{"formula": "gas-phase dissociation BMe(OMe)2 → B(OMe)2 + CH3", "xc": "PBE0-D3(BJ)//ωB97X-D3(BJ)", "remark": "not checked against measurements", "bond dissociation energy at 0 K [eV]": 4.37}
{"formula": "gas-phase dissociation Si(OH)2(OEt) → Si(OH)(OEt) + OH", "xc": "PBE0-D3(BJ)//ωB97X-D3(BJ)", "remark": "not checked against measurements", "bond dissociation energy at 0 K [eV]": 3.43}
{"formula": "dissociation of VH3 into VH2 and H in the gas phase", "xc": "r²SCAN-D4//ωB97X-D3(BJ)", "remark": "not checked against measurements", "bond dissociation energy at 0 K [eV]": 2.31}
{"formula": "gas-phase dissociation AlMe(SH) → AlMe + SH", "xc": "CCSD(T)//ωB97X-D3(BJ)", "remark": "not checked against measurements", "bond dissociation energy at 0 K [eV]": 2.51}
{"formula": "gas-phase dissociation SiF3(StBu) → SiF3 + StBu", "xc": "r²SCAN-D4//ωB97X-D3(BJ)", "remark": "not checked against measurements", "bond dissociation energy at 0 K [eV]": 3.90}
{"formula": "reaction AsO(g) → As(g) + O(g)", "xc": "B2GP-PLYP-D3(BJ)//ωB97X-D3(BJ)", "remark": "not checked against measurements", "bond dissociation energy at 0 K [eV]": 4.91}
{"formula": "gas-phase dissociation Ta(NEt)I3 → TaI3 + NEt", "xc": "B2GP-PLYP-D3(BJ)//ωB97X-D3(BJ)", "remark": "not checked against measurements; a ground state's spin is unsure", "bond dissociation energy at 0 K [eV]": 6.76}
{"formula": "the gas-phase dissociation InH(OMe)2 → InH(OMe) + OCH3", "xc": "r²SCAN-D4//ωB97X-D3(BJ)", "remark": "not checked against measurements", "bond dissociation energy at 0 K [eV]": 2.85}
{"formula": "dissociation of PbH3 into PbH2 and H in the gas phase", "xc": "B2GP-PLYP-D3(BJ)//ωB97X-D3(BJ)", "remark": "not checked against measurements", "bond dissociation energy at 0 K [eV]": 1.21}
{"formula": "the gas-phase dissociation InH2(OEt) → InH2 + OEt", "xc": "ωB97M-V//ωB97X-D3(BJ)", "remark": "not checked against measurements; a structure keeps a stray imaginary mode", "bond dissociation energy at 0 K [eV]": 3.28}
{"formula": "dissociation of W(O)H2 into W(O)H and H in the gas phase", "xc": "r²SCAN-D4//ωB97X-D3(BJ)", "remark": "not checked against measurements", "bond dissociation energy at 0 K [eV]": 3.28}
{"formula": "gas-phase dissociation ZrF3(NMe2) → ZrF2(NMe2) + F", "xc": "PBE0-D3(BJ)//ωB97X-D3(BJ)", "remark": "not checked against measurements", "bond dissociation energy at 0 K [eV]": 6.50}
{"formula": "unimolecular gas-phase decomposition of GeF(NH2) to GeF + NH2", "xc": "B2GP-PLYP-D3(BJ)//ωB97X-D3(BJ)", "remark": "not checked against measurements", "bond dissociation energy at 0 K [eV]": 3.87}
{"formula": "the gas-phase dissociation 1-C6H12 → CH2CHCH2CH2 + C2H5", "case": "parent molecule: 1-hexene", "xc": "r²SCAN-D4//ωB97X-D3(BJ)", "remark": "not checked against measurements", "bond dissociation energy at 0 K [eV]": 3.32}
{"formula": "the gas-phase dissociation Te(CF3)Cl → TeCl + CF3", "xc": "PBE0-D3(BJ)//ωB97X-D3(BJ)", "remark": "not checked against measurements", "bond dissociation energy at 0 K [eV]": 1.98}
{"formula": "dissociation of InH2(NH3) into InH(NH3) and H in the gas phase", "xc": "B2GP-PLYP-D3(BJ)//ωB97X-D3(BJ)", "remark": "not checked against measurements", "bond dissociation energy at 0 K [eV]": 1.52}
{"formula": "gas-phase dissociation SbMe2(SMe) → SbMe(SMe) + CH3", "xc": "r²SCAN-D4//ωB97X-D3(BJ)", "remark": "not checked against measurements", "bond dissociation energy at 0 K [eV]": 2.16}
{"formula": "the gas-phase dissociation PFBr → PBr + F", "xc": "PBE0-D3(BJ)//ωB97X-D3(BJ)", "remark": "not checked against measurements", "bond dissociation energy at 0 K [eV]": 4.70}
{"formula": "dissociation of HCOF into FCO and H in the gas phase", "xc": "r²SCAN-D4//ωB97X-D3(BJ)", "remark": "not checked against measurements", "bond dissociation energy at 0 K [eV]": 4.12}
{"formula": "unimolecular gas-phase decomposition of Ni(CO)3(PH3) to Ni(CO)2(PH3) + CO", "xc": "B2GP-PLYP-D3(BJ)//ωB97X-D3(BJ)", "remark": "not checked against measurements", "bond dissociation energy at 0 K [eV]": 1.73}
{"formula": "gas-phase dissociation Mo(NMe2)4 → Mo(NMe2)3 + NMe2", "xc": "B2GP-PLYP-D3(BJ)//ωB97X-D3(BJ)", "remark": "not checked against measurements", "bond dissociation energy at 0 K [eV]": 3.15}
{"formula": "dissociation of FeOF2 into FeOF and F in the gas phase", "xc": "PBE0-D3(BJ)//ωB97X-D3(BJ)", "remark": "not checked against measurements; the double hybrid and the other functionals disagree; a ground state's spin is unsure", "bond dissociation energy at 0 K [eV]": 3.41}
{"formula": "dissociation of IrF2Cl2 into IrFCl2 and F in the gas phase", "xc": "B2GP-PLYP-D3(BJ)//ωB97X-D3(BJ)", "remark": "not checked against measurements", "bond dissociation energy at 0 K [eV]": 3.31}
{"formula": "gas-phase dissociation BMe2(OH2) → BMe(OH2) + CH3", "xc": "B2GP-PLYP-D3(BJ)//ωB97X-D3(BJ)", "remark": "not checked against measurements; a ligand is only loosely held, with no true bond", "bond dissociation energy at 0 K [eV]": 3.18}
{"formula": "the gas-phase dissociation GeS → Ge + S", "xc": "ωB97M-V//ωB97X-D3(BJ)", "remark": "not checked against measurements; an atom's spin-orbit lowering may be too small", "bond dissociation energy at 0 K [eV]": 5.57}
{"formula": "dissociation of IrBr(CO)2 into Ir(CO)2 and Br in the gas phase", "xc": "B2GP-PLYP-D3(BJ)//ωB97X-D3(BJ)", "remark": "not checked against measurements; includes a large, rough spin-orbit shift", "bond dissociation energy at 0 K [eV]": 3.49}
{"formula": "dissociation of IrF(CO) into Ir(CO) and F in the gas phase", "xc": "PBE0-D3(BJ)//ωB97X-D3(BJ)", "remark": "not checked against measurements", "bond dissociation energy at 0 K [eV]": 4.18}
{"formula": "unimolecular gas-phase decomposition of W(CO)5(PH3) to W(CO)5 + PH3", "xc": "r²SCAN-D4//ωB97X-D3(BJ)", "remark": "not checked against measurements", "bond dissociation energy at 0 K [eV]": 1.65}
{"formula": "gas-phase dissociation TiCpF2 → TiCpF + F", "xc": "ωB97M-V//ωB97X-D3(BJ)", "remark": "not checked against measurements", "bond dissociation energy at 0 K [eV]": 6.11}
{"formula": "dissociation of IrHCl3 into IrCl3 and H in the gas phase", "xc": "B2GP-PLYP-D3(BJ)//ωB97X-D3(BJ)", "remark": "not checked against measurements", "bond dissociation energy at 0 K [eV]": 2.64}
{"formula": "unimolecular gas-phase decomposition of PtO(OH) to PtO + OH", "xc": "CCSD(T)//ωB97X-D3(BJ)", "remark": "not checked against measurements; some of this molecule's thresholds have a large triples correction; spin-contaminated", "bond dissociation energy at 0 K [eV]": 3.47}
{"formula": "gas-phase dissociation GaF3(SMe2) → GaF3 + Me2S", "xc": "B2GP-PLYP-D3(BJ)//ωB97X-D3(BJ)", "remark": "not checked against measurements", "bond dissociation energy at 0 K [eV]": 1.38}